Simulation summary

| Compound | Symmetry | Case | Functional | Remark | Result |
|---|---|---|---|---|---|
| a single Rh adatom on monolayer MoTe2 | - | - | HSE06+D3(BJ)//r2SCAN+rVV10 | the same calculation in r2SCAN+rVV10 missed its lab check on metal adatoms | adsorption energy relative to the free atom (negative = bound) -2.877 eV |
| 4H-silicon carbide | P6<sub>3</sub>mc, #186 | point defect Ta<sub>Si</sub>, 4H polytype, charge -1, spin 1, on the quasi-cubic site of Si, about C3v symmetry, nucleus: Si with 4 C at 1.88 to 1.90 Å, 4.54 Å from the atom with the most spin, mean of 3 alike | PBEsol on HSE06 geometries | the isotropic part lacks core polarization | ²⁹Si isotropic hyperfine coupling constant -4.06 MHz; silicon-29 dipolar hyperfine coupling constant (A∥ − A<sub>iso</sub>)/2 -0.08 MHz |
| grain boundary diffusion of Mo along the Σ3(111)[1-10] symmetric tilt boundary of fcc Rh | - | - | r2SCAN meta-GGA | this method missed its lab check | energy of Mo in the substitutional position above its ground-state configuration there 0.00 eV; relative energy of the substitutional Mo–vacancy pair on Rh sites, referenced to the most stable Mo state there 1.46 eV |
| near-interface Si vacancy, HfO<sub>2</sub>/SiO<sub>2</sub> on (001) Si<sub>0.75</sub>Ge<sub>0.25</sub> strained to the Si lattice | - | Si<sub>0.75</sub>Ge<sub>0.25</sub> side of interface 4 (lower (001) face, against SiO<sub>2</sub>), 4.5 Å deep, coordinated by 1 Ge + 3 Si | r2SCAN meta-GGA | one site in one model; shallow levels aren't counted; includes a wider rearrangement of the stack | lowest-energy charge state with the Fermi level at the Si<sub>0.75</sub>Ge<sub>0.25</sub> valence band edge 0.00 e; stable charge state at the CBM of Si<sub>0.75</sub>Ge<sub>0.25</sub> -2 e |
| polar Pca2₁ HfO<sub>2</sub> with cation-site Al and anion-site H fractions of 3.12% and 1.56% respectively | - | stress-free, single Hf<sub>31</sub>AlO<sub>63</sub>H special quasirandom structure, collective polarization reversal through the Pbcm intermediate with oxygen crossing the cation planes | r2SCAN+rVV10 | - | V/N<sub>cation</sub> at the transition state 32.02 Å^3; calculated VBM–CBM gap (at the transition state) 4.76 eV |
| tetragonal hafnium oxide | - | point defect C<sub>i</sub> | DD-RSH-CAM | a lower state may be missing; this method missed its lab check | lowest stable defect charge state -2 e |
| amorphous Ru<sub>30</sub>Al<sub>45</sub>C<sub>25</sub> (a-Ru<sub>30</sub>Al<sub>45</sub>C<sub>25</sub>) | - | rapidly cooled from the melt, vibrations excluded | r2SCAN + Kubo-Greenwood on PBEsol geometries | this method missed its lab check on glasses; the true value may be far higher, owing to localization; some light atoms bonded to each other; not fully relaxed; a learned potential made the glass | ρ<sub>res</sub> 401 μΩ-cm |
| NiCp(NO) adsorbed on Ni/Si-terminated NiSi(111) precovered with 4.3 I per nm² | - | lateral cell area: 1.16 nm² | optB88-vdW//rev-vdW-DF2 | the same calculation in rev-vdW-DF2 missed its lab check on clean surfaces; the layer rearranges into a higher form than its reference, and a lower one may exist | E<sub>ads</sub> (negative if bound) -2.23 eV; ΔE<sub>ads</sub> relative to the clean surface (positive = weaker adsorption) 0.63 eV |
| gallium antimonide (GaSb) | - | point defect Y<sub>Ga</sub>, charge state 0, off-center Y resembling a vacancy-interstitial pair, defect density 1e20 cm⁻³ | r2SCAN + T-matrix and Boltzmann transport | this method missed its lab check | κ<sub>L</sub> (300 K, boundary MFP 20 nm) 2.71 W/m·K; κ<sub>L</sub> (300 K, boundary MFP 100 nm) 4.32 W/m·K; κ<sub>L</sub> (300 K, boundary MFP 1000 nm) 6.82 W/m·K |
| one Cl atom on freestanding graphene perforated by a six-carbon, single-hexagon pore | - | - | rev-vdW-DF2 on r2SCAN+rVV10 geometries | barely checked against measurements; a lower site may be missing | atomic binding energy at the strongest binding site (free-atom reference, exothermic positive) 4.55 eV; ΔE relative to ½ Cl<sub>2</sub>, deepest site -3.13 eV; energy of the deepest site relative to adsorption on the pristine sheet -3.48 eV |
| clean TiN(100) | - | N atom (bonded to 2 C and Zr, and to Ti of the surface; N-C 1.46 to 1.47 Å, N-Zr 2.33 Å, N-surface Ti 2.26 Å; one of 2 alike) of intact adsorbed ZrCp(NMe2)3, coverage 0.86 × 10¹⁴ cm⁻² | RPBE ΔSCF on r2SCAN+rVV10 geometries | not checked against measurements; the hole is probably overscreened in this small cell | core-level N 1s binding-energy shift (relative to N bonded to 2 C and Zr in gaseous ZrCp(NMe2)3, a mean over 3 such atoms, after adding the adsorbate-free surface's work function) -1.16 eV |
| V_O near the a-Y<sub>2</sub>O<sub>3</sub>/a-SiO<sub>2</sub> interface | - | layer: amorphous SiO<sub>2</sub>, distance from interface 1: 3.0 Å, bonded atoms: 2 Si, Fermi level: VBM of a-Y<sub>2</sub>O<sub>3</sub>, reference: O<sub>2</sub> molecules | HSE06 hybrid DFT | one site in one model; not checked against measurements | formation energy, charge state +1 4.12 eV; formation energy, charge state 0 4.68 eV |